Simulation summary

## bare Ru(0001) surface, tricarbonyl(trimethylenemethane)ruthenium adsorbed on a full inhibitor layer of hexafluoroacetylacetone (enol) (bound by Hhfac → C5HO2F6* + ½ H2; 2.5 per nm²), 1.57 nm² supercell
r2SCAN+rVV10 results
nearest-neighbor distance from the molecule's H to inhibitor F: 2.38 Å
Ru height of the precursor above the pristine layer's top heavy atom: 1.9 Å
sum of the Bader net atomic charges over the adsorbed molecule: 0.02 e

## aminated (001) surface of monoclinic HfO2 with bridging NH2 and OH densities of 3.8 and 3.8 nm⁻², respectively, HfCl4 adsorbed on a full inhibitor layer of butanethiol (bound by BuSH + NH2* → C4H9S* + NH3; 3.8 per nm²), less one molecule per cell,, 10 Pa gas pressure, 1.06 nm² cell
transition-state theory on HSE06-D3(BJ)//r2SCAN+rVV10 results
remark: not checked against measurements; the slab has a lower form; with estimated vibrations
log10 θ_mol,eq (fractional, non-reactive) at 250 °C: 0.0

## bare Cu(111) surface, reaction HfCl4 → HfCl3* + Cl* at a full inhibitor layer of diethyl disulfide (bound by Et2S2 → 2 C2H5S*; 2.7 per nm²), less one molecule per cell,, 1.48 nm² supercell
rev-vdW-DF2//r2SCAN+rVV10 results
remark: not checked against measurements; the inhibitors move aside, over an unknown barrier; the reference layer relaxed to a lower form
transition-state energy relative to the separated reactants: -1.10 eV
energy barrier with respect to the adsorbed state: 0.43 eV
ΔETS, inhibited minus uninhibited surface, each at its best site: -0.46 eV
energy change of reaction from isolated reactants to adsorbed products: -1.47 eV

## bare NiSi(010) surface, indexed in Pnma with b as the shortest axis, reaction Hf(NEtMe)4 → C12H31HfN4* + H* (by C-H scission; Hf(NEtMe)4 = tetrakis(ethylmethylamido)hafnium), 2.26 nm² supercell
optB88-vdW//r2SCAN+rVV10 results
remark: not checked against measurements; the slab has a lower form
energy change of reaction from isolated reactants to adsorbed products: -1.78 eV

## TiN (100), bare, reaction SiH3(NSi2H6) → SiH3* + NSi2H6* at a full inhibitor layer of aniline (bound by aniline → C6H6N* + ½ H2; 4.5 per nm²), less one molecule per cell,, 10 Pa gas pressure, 1.78 nm² cell
transition-state theory on optB88-vdW//r2SCAN+rVV10 results
remark: not checked against measurements; from a constrained structure, not a true saddle; the product can fall back, so it assumes a further step that takes 1 s; the top may be a constrained point on the way into the layer; with estimated vibrations
log10(net TOF / s⁻¹) at 150 °C, without competing reactions: -7.0
log10(net TOF / s⁻¹) at 250 °C, without competing reactions: -8.7
log10(net TOF / s⁻¹) at 350 °C, without competing reactions: -9.9

## hydroxylated hexagonal La2O3(0001) (10.0 OH/nm²), reaction [C4H9S]* + MoO2Cl2 → Cl* + [C4H9S]MoO2Cl at a full inhibitor layer of butanethiol (bound by BuSH + OH* → C4H9S* + H2O; 5.8 per nm²), less one molecule per cell,, 1.20 nm² supercell
optB88-vdW//r2SCAN+rVV10 results
remark: not checked against measurements; from a constrained structure, not a true saddle; other bonds change too; the products lie above the transition state; the slab has a lower form; the surface has many forms, and lower ones may exist
transition-state energy relative to the separated reactants: -0.60 eV

## bare Rh(111) surface, reaction MoO2Cl2 → MoO2Cl* + Cl* at a full inhibitor layer of (dimethylamino)trimethylsilane (bound by SiMe3(NMe2) → SiC5H14N* + ½ H2; 2.0 per nm²), 10 Pa gas pressure, 0.99 nm² cell
transition-state theory on rev-vdW-DF2//r2SCAN+rVV10 results
remark: not checked against measurements; its electronic state is in doubt; r2SCAN+rVV10's magnetism here may be an artefact; with estimated vibrations
kB T² d ln k/dT for the reaction from the adsorbed state at 400 °C: 1.12 eV
log10 of the rate constant from the adsorbed state in s⁻¹ at 400 °C: 4.8
log10 of the rate constant of the reverse reaction in s⁻¹ at 400 °C: 0.2
log₁₀ of the forward reaction rate per surface site (s⁻¹) at 400 °C, back reaction ignored: 3.3

## hydroxylated rutile SnO2 (110) slab with 4.7 terminal OH/nm² and 4.7 bridging OH/nm², tricarbonyl(trimethylenemethane)ruthenium adsorbed on a full inhibitor layer of (dimethylamino)trimethylsilane (bound by SiMe3(NMe2) + H* → SiC3H9* + C2H7N; 2.3 per nm²), 1.29 nm² supercell
r2SCAN+rVV10 results
remark: not checked against measurements; sensitive to the slab's thickness
adsorption energy of the intact molecule, negative when bound: -0.40 eV

## amorphous SiO2 with 4.1×10¹⁴ OH/cm², reaction RuCpEt(CO)2 → Ru(C5H5)Et(CO)* + CO (RuCpEt(CO)2 = dicarbonyl(cyclopentadienyl)(ethyl)ruthenium) at a full inhibitor layer of acetic acid (bound by AcOH + OH* → C2H3O2* + H2O; 3.4 per nm²), less one molecule per cell,, 1.45 nm² supercell
optB88-vdW//r2SCAN+rVV10 results
remark: not checked against measurements; one patch of a glass that a learned potential made; the slab has a lower form
energy change of reaction from isolated reactants to adsorbed products: 1.07 eV

## amorphous RuO2 film on Ru(0001) bearing 3.8 OH/nm² (model of the native oxide on Ru), reaction O-H* + Ta(NMe2)5 → O-Ta(NMe2)4* + HNMe2 (Ta(NMe2)5 = pentakis(dimethylamido)tantalum), 10 Pa gas pressure, 1.57 nm² cell
transition-state theory on rev-vdW-DF2//r2SCAN+rVV10 results
remark: this method missed its lab check on sticking probabilities; a structure isn't fully relaxed; its electronic state is in doubt; one patch of a glass that a learned potential made
log10 of the rate constant of the reverse reaction in s⁻¹ at 250 °C: 10.4
base-10 logarithm of the reactive sticking coefficient, 250 °C: 0.0

## bare W(110) surface, reaction C4H4N* + H2 → pyrrole + H* at a full inhibitor layer of pyrrole (bound by pyrrole → C4H4N* + ½ H2; 4.7 per nm²), 10 Pa gas pressure, 1.48 nm² cell
transition-state theory on rev-vdW-DF2//r2SCAN+rVV10 results
remark: r2SCAN+rVV10 missed its lab check on layers' densities and losses
Ea,des of the gaseous product at 250 °C (Arrhenius): 1.20 eV
log10 of the desorption rate constant of the gaseous product in s⁻¹ at 250 °C: 7.4

## wurtzite CoO(0001) with 5.7 bridging OH per nm² (a model of native cobalt oxide), reaction C3H9OSi* + H* → C3H10OSi at a full inhibitor layer of (dimethylamino)trimethylsilane (bound by SiMe3(NMe2) + H* → SiC3H9* + C2H7N; 2.8 per nm²), 1.40 nm² supercell
optB88-vdW//r2SCAN+rVV10 results
remark: r2SCAN+rVV10 missed its lab check on layers' densities and losses; this method nearly closes the oxide's gap
ΔE_rxn to the adsorbed products: 0.92 eV
reaction energy after desorption of the gaseous product: 2.08 eV
desorption energy E_des of the gas-phase product: 1.16 eV